First-principles data

## Sr2LaZn3 in Cmmm
r²SCAN results
real part of the relative permittivity at 633 nm: -6.6
imaginary part of the dielectric function at 633 nm: 15

## Zn6Au2Ti in C2/m
r²SCAN results
real part of the relative permittivity at 633 nm: -0.34
imaginary part of the dielectric function at 633 nm: 28

## ZrCaSb in I4/mmm
r²SCAN+rVV10 results
real part of the relative permittivity at 633 nm: 3.3
imaginary part of the dielectric function at 633 nm: 7.8

## ZnIr2NiSc4 in R-3m
r²SCAN results
real part of the relative permittivity at 633 nm: -1.5
imaginary part of the dielectric function at 633 nm: 9.1

## TiRuRhSb in I-4m2
r²SCAN results
real part of the relative permittivity at 633 nm: 20
imaginary part of the dielectric function at 633 nm: 25

## WNb6Ta in Amm2
r²SCAN results
real part of the relative permittivity at 633 nm: -1.5
imaginary part of the dielectric function at 633 nm: 19

## MoTa2Si2 in P4/mbm
r²SCAN results
real part of the relative permittivity at 633 nm: 0.39
imaginary part of the dielectric function at 633 nm: 20

## Mo4ZrY in F-43m
r²SCAN results
real part of the relative permittivity at 633 nm: -4.2
imaginary part of the dielectric function at 633 nm: 38

## Fe2ThGe2 in I4/mmm
r²SCAN results
real part of the relative permittivity at 633 nm: 2.9
imaginary part of the dielectric function at 633 nm: 22

## Al3Pd2Ce in P6/mmm
r²SCAN results
real part of the relative permittivity at 633 nm: -5.7
imaginary part of the dielectric function at 633 nm: 12

## Pd5RhTi2 in Pbam
r²SCAN results
real part of the relative permittivity at 633 nm: 4.1
imaginary part of the dielectric function at 633 nm: 51

## InPd2Sr2 in Immm
r²SCAN results
real part of the relative permittivity at 633 nm: -5.5
imaginary part of the dielectric function at 633 nm: 9.3